Simulation summary

With HSE, we obtain for GeZrO3 (P4mm) a lattice constant a of 4.013 Å, a c-axis lattice parameter of 4.348 Å, a volumetric mass density of 5.025 g/cm^3 and an average nearest-neighbor distance of 2.046 Å.
Calculations on Hf3PtS2Se6 (P2/m) (-1% uniaxial strain along [010]) with HSE06+D3 yield a lattice constant a of 6.312 Å, a lattice constant b of 3.644 Å, a c-axis lattice parameter of 12.40 Å, a volumetric mass density of 7.388 g/cm^3, an average nearest-neighbor distance of 2.561 Å and a shortest Pt–X distance (X in the first shell) of 2.408 Å.
Calculations on Sc2Si4O11 (P-1) (under uniaxial strain of -0.8% in the [100] direction) with r2SCAN+D3(BJ) yield a lattice constant a of 5.246 Å, a lattice constant b of 5.297 Å, a c-axis lattice parameter of 9.840 Å, a volumetric mass density of 2.596 g/cm^3, an average nearest-neighbor distance of 1.663 Å and a shortest Sc–X distance (X in the first shell) of 1.816 Å.
Calculations on KNaSr2Cl6 (R3) (under uniaxial strain of +2.25% in the [11-20] direction) with HSE yield a lattice constant a of 7.450 Å, a c-axis lattice parameter of 19.58 Å, a volumetric mass density of 2.348 g/cm^3, an average nearest-neighbor distance of 2.900 Å, a shortest Sr–X distance (X in the first shell) of 2.867 Å and a largest Sr–ligand distance in the first coordination shell of 2.950 Å.
With r²SCAN, we obtain for Nb4CrCuB4 (P4/m) a lattice constant a of 5.899 Å, a c-axis lattice parameter of 3.286 Å, a volumetric mass density of 7.702 g/cm^3 and an average nearest-neighbor distance of 2.146 Å.
With r²SCAN, we obtain for YScSe (P4/nmm) ((001) biaxial strain, ε = +0.8%) a lattice constant a of 4.074 Å, a c-axis lattice parameter of 8.010 Å, a volumetric mass density of 5.316 g/cm^3, an average nearest-neighbor distance of 2.925 Å, a shortest Sc–X distance (X in the first shell) of 2.881 Å and a largest Sc–ligand distance in the first coordination shell of 2.893 Å.
Calculations on calcium tetraborate (Cmcm) ((001) biaxial strain, ε = +1.2%) with r²SCAN yield a lattice constant a of 11.17 Å, a lattice constant b of 7.004 Å, a c-axis lattice parameter of 5.175 Å, a volumetric mass density of 3.204 g/cm^3, an average nearest-neighbor distance of 1.524 Å and a shortest B–X distance (X in the first shell) of 1.409 Å.
With r²SCAN, we obtain for Hg3WN4 (I-42m) (-1% uniaxial strain along [001]) a lattice constant a of 5.114 Å, a c-axis lattice parameter of 9.882 Å, a volumetric mass density of 10.82 g/cm^3, an average nearest-neighbor distance of 2.042 Å, a shortest N–X distance (X in the first shell) of 1.881 Å and a mean strain normal to the load axis of 0.401 %.
Calculations on Ti3Pt3Ge2Si (Imm2) with r²SCAN yield a lattice constant a of 4.186 Å, a lattice constant b of 12.57 Å, a c-axis lattice parameter of 5.924 Å, a volumetric mass density of 9.614 g/cm^3, an average nearest-neighbor distance of 2.539 Å and a shortest Pt–X distance (X in the first shell) of 2.513 Å.
With r²SCAN, we obtain for Mg3NbAu4 (P4/mmm) ((001) biaxial strain, ε = +1%) a lattice constant a of 3.140 Å, a c-axis lattice parameter of 14.20 Å, a volumetric mass density of 11.31 g/cm^3, an average nearest-neighbor distance of 2.833 Å, a shortest Au–X distance (X in the first shell) of 2.821 Å and a largest Au–ligand distance in the first coordination shell of 3.140 Å.
Calculations on LaH2I (R-3m) with r2SCAN+D3(BJ) yield a lattice constant a of 4.098 Å, a c-axis lattice parameter of 34.11 Å, a volumetric mass density of 5.378 g/cm^3 and an average nearest-neighbor distance of 2.603 Å.
With r²SCAN, we obtain for Y2Ga2Ge2N (I4/mmm) a lattice constant a of 4.267 Å, a c-axis lattice parameter of 14.46 Å, a volumetric mass density of 6.013 g/cm^3 and an average nearest-neighbor distance of 2.383 Å.
Calculations on NiCu9 (Cm) (-3% uniaxial strain along [001]) with r²SCAN yield a lattice constant a of 15.60 Å, a lattice constant b of 2.554 Å, a c-axis lattice parameter of 5.820 Å, a volumetric mass density of 9.273 g/cm^3, an average nearest-neighbor distance of 2.481 Å and a shortest Cu–X distance (X in the first shell) of 2.473 Å.
Calculations on In3Ga4Sb3As4 (R3m) with r²SCAN yield a lattice constant a of 4.284 Å, a c-axis lattice parameter of 73.67 Å, a volumetric mass density of 5.482 g/cm^3, an average nearest-neighbor distance of 2.568 Å, a shortest As–X distance (X in the first shell) of 2.451 Å and a largest As–ligand distance in the first coordination shell of 2.647 Å.
Calculations on AuInGeSe2S2 (C2) with HSE yield a lattice constant a of 7.897 Å, a lattice constant b of 10.90 Å, a c-axis lattice parameter of 5.594 Å, a volumetric mass density of 5.800 g/cm^3, an average nearest-neighbor distance of 2.352 Å and an angle β between the conventional lattice vectors a and c of 133.8 deg.
With r²SCAN, we obtain for MoCr5AlGa (Pmm2) ((001) biaxial strain, ε = -1.2%) a lattice constant a of 4.559 Å, a lattice constant b of 4.563 Å, a c-axis lattice parameter of 4.693 Å, a volumetric mass density of 7.699 g/cm^3, an average nearest-neighbor distance of 2.345 Å and a shortest Al–X distance (X in the first shell) of 2.531 Å.
Calculations on PtTl2F6 (P-3m1) (under uniaxial strain of +1.5% in the [1-100] direction) with r²SCAN yield a lattice constant a of 6.015 Å, a c-axis lattice parameter of 4.708 Å, a volumetric mass density of 8.167 g/cm^3, an average nearest-neighbor distance of 2.166 Å, a shortest Tl–X distance (X in the first shell) of 2.887 Å and a largest Tl–ligand distance in the first coordination shell of 3.037 Å.
Measurements on ZnO (P63mc) find a density of 5.6 g/cm³ (pigment). Calculations on zinc monoxide (P3m1) with r²SCAN yield a lattice constant a of 3.231 Å, a c-axis lattice parameter of 13.14 Å, a volumetric mass density of 5.688 g/cm^3 and an average nearest-neighbor distance of 1.975 Å.
With r²SCAN, we obtain for Ag5Li3 (P4/mmm) (at 6 GPa) a lattice constant a of 2.882 Å, a c-axis lattice parameter of 14.93 Å, a volumetric mass density of 7.498 g/cm^3, an average nearest-neighbor distance of 2.721 Å, a shortest Li–X distance (X in the first shell) of 2.619 Å and a largest Li–ligand distance in the first coordination shell of 2.882 Å.
With r2SCAN+rVV10, we obtain for Ti4PtS10 (C2/m) (+2% biaxial strain in the (001) plane) a lattice constant a of 29.85 Å, a lattice constant b of 3.518 Å, a c-axis lattice parameter of 5.652 Å, a volumetric mass density of 3.957 g/cm^3, an average nearest-neighbor distance of 2.413 Å and a shortest Ti–X distance (X in the first shell) of 2.410 Å.
With r²SCAN, we obtain for CeCoNiAs2 (P4/nmm) a lattice constant a of 4.171 Å, a c-axis lattice parameter of 9.169 Å, a volumetric mass density of 8.485 g/cm^3, an average nearest-neighbor distance of 2.498 Å, a shortest Ce–X distance (X in the first shell) of 3.089 Å and a largest Ce–ligand distance in the first coordination shell of 3.503 Å.
Calculations on Hg2InAlCl4 (Cm) with GGA-PBEsol yield a lattice constant a of 6.042 Å, a lattice constant b of 12.84 Å, a c-axis lattice parameter of 6.261 Å, a volumetric mass density of 4.731 g/cm^3, an average nearest-neighbor distance of 2.495 Å and an angle β between the conventional lattice vectors a and c of 98.24 deg.
Calculations on V3Mo4 (R-3) with r²SCAN yield a lattice constant a of 11.50 Å, a c-axis lattice parameter of 5.330 Å, a volumetric mass density of 8.753 g/cm^3 and an average nearest-neighbor distance of 2.647 Å.
With HSE, we obtain for Sn2SiGeO8 (Pmma) a lattice constant a of 6.332 Å, a lattice constant b of 2.988 Å, a c-axis lattice parameter of 12.96 Å, a volumetric mass density of 6.313 g/cm^3 and an average nearest-neighbor distance of 1.874 Å.